Computed values

Task: estimate the HSE (33% exact exchange) result for GaN with 12% AlN, doped with 10^16.5 cm⁻³ Mg, grown at 1000 °C with anion share 1 and 10^0 bar of hydrogen, annealed at 1000 °C (remark: hydrogen from H2 or its compound with the anion, whichever gives it the lower chemical potential).
Answer: acceptor level 0.515 eV

Q: What does VASP (PBEsol with hybrid band edges) give for 10^18.8 cm⁻³ Be-doped CuAlS2 from growth at 650 °C, Cu share 1 and anion share 1?
A: The acceptor level is 0.331 eV, the log10 of the compensating charge per cm³ is 18.65 and the supersaturation is -0.144 eV.

Q: What does our DFT code (r2SCAN) give for 10^20.2 cm⁻³ Zn-doped CuGaSe2 from growth at 800 °C, Cu share 1 and anion share 1?
A: The acceptor level is 0.0408 eV.

Task: estimate the DFT code (r2SCAN) result for Cu2O (dopant: Na, doping density: 10^17.1/cm³, growth: 900 °C at anion share 0.62).
Answer: acceptor level 0.145 eV and log10 of the compensating charge per cm³ 16.23

Task: estimate the HSE06 with charged-cell correction result for WSe2 (dopant: Nb, doping density: 10^19/cm³, growth: 740 °C at anion share 0.7).
Answer: acceptor level 0.139 eV

Q: What does HSE06 with charged-cell correction give for the 4H polytype of SiC containing 10^20.5 Al dopant atoms/cm³ after growth at 2200 °C in a 10^−1 bar hydrogen ambient with anion share 0.9 (remark: hydrogen from H2 or its compound with the anion, whichever gives it the lower chemical potential)?
A: The acceptor level is 0.213 eV.

Q: What does our DFT code (r2SCAN) give for Ga2O3 (dopant: Mg, doping density: 10^19.3/cm³, growth: 1300 °C at anion share 1)?
A: The acceptor level is 0.385 eV.

Q: What does HSE06 with charged-cell correction give for WS2 (dopant: Nb, doping density: 10^19.8/cm³, growth: 1100 °C at anion share 0.76)?
A: The acceptor level is 0.177 eV.

Q: What does HSE (25% exact exchange, 33% in cubic BN) give for BAs (dopant: Be, doping density: 10^18.8/cm³, growth: 865 °C at anion share 0.5)?
A: The acceptor level is 0.0488 eV.

Task: estimate the HSE06 with PBEsol spin-orbit and vibrational shifts result for CuScO2 doped to 10^20.07 cm⁻³ with magnesium, grown at 1100 °C in 10^−2 bar of hydrogen with anion and copper shares of 0.53 and 1 respectively, and subsequently annealed at 775 °C (remark: hydrogen from H2 or its compound with the anion, whichever gives it the lower chemical potential).
Answer: acceptor level 0.256 eV

Q: What does HSE (33% exact exchange) give for GaN doped to 10^15.3 cm⁻³ with magnesium, grown at 950 °C in 10^0 bar of hydrogen with the anion chemical potential a fraction 1 of the way from the anion-poor to the anion-rich limit, and subsequently annealed at 950 °C (remark: hydrogen from H2 or its compound with the anion, whichever gives it the lower chemical potential)?
A: The acceptor level is 0.461 eV.

Q: What does HSE06 with charged-cell correction give for MoSe2 (dopant: Nb, doping density: 10^20.7/cm³, growth: 1100 °C at anion share 0.6)?
A: The acceptor level is 0.151 eV.

Q: What does HSE (25% exact exchange in Si, 33% in Ge) give for Ga-doped GeSi (35% Si, [Ga] = 10^19.83 cm⁻³) grown at 900 °C?
A: The acceptor level is 0.0244 eV.

Q: What does HSE (25% exact exchange in Si, 33% in Ge) give for silicon containing 10^20.4 boron atoms per cm³, grown in a 10^−4 bar hydrogen atmosphere at 1200 °C and then heat-treated at 600 °C?
A: The acceptor level is 0.0283 eV.

Q: What does HSE (33% exact exchange) with charged-cell correction give for GaP:Be (26% GaAs, [Be] = 10^17.18 cm⁻³, growth temperature 900 °C, anion share 0.15)?
A: The acceptor level is 0.0343 eV.

Q: What does our DFT code (r2SCAN) give for a 4H-SiC sample with 10^20.2 gallium impurity atoms per cubic centimeter, grown at an anion share of 0.3 and a temperature of 1425 °C?
A: The acceptor level is 0.183 eV.